Calculated properties

When gas-phase negative ion formation via e⁻ + SiH3SiH → Si(SiH3)⁻ + H is calculated with ωB97M-V//ωB97X-D3(BJ) (remark: not checked against measurements), the thermochemical onset at 0 K is 1.59 eV.
When the reaction RuO4 → RuO4* (between the inhibitors) at a full inhibitor layer of hexafluoroacetylacetone (enol) (bound by Hhfac → C5HO2F6* + ½ H2; 2.5 per nm²) on clean (0001) surface of ruthenium (in-plane cell area 1.57 nm²) is calculated with r2SCAN+rVV10 (remark: not checked against measurements), the reaction energy with the products still adsorbed, referenced to the separated reactants is -3.16 eV.
When the reaction MoF* → Mo* + F* on Si-terminated Mo3Si(110) is calculated with RPBE//rev-vdW-DF2 (remark: this method puts whole depositions too far uphill), the ΔE_r (each adsorbed species calculated separately) is 0.49 eV.
When an Ir-for-Si substitution (Ir(Si)) in 4H-SiC (hexagonal Si site, spin moment 1 μB in charge state 0 and 2 μB in charge state -1) is calculated with HSE (remark: such values missed their lab check), the E_rel (q = 0, from the q = -1 geometry) is 0.29 eV, the Huang-Rhys parameter for charge state 0, from the relaxed geometry of charge state -1 is 4.2, the effective phonon energy at charge 0, 0/-1 configuration coordinate is 58 meV, the E_rel (q = -1, from the q = 0 geometry) is 0.29 eV, the Huang-Rhys parameter for charge state -1, from the relaxed geometry of charge state 0 is 4.2 and the effective phonon energy at charge -1, 0/-1 configuration coordinate is 60 meV.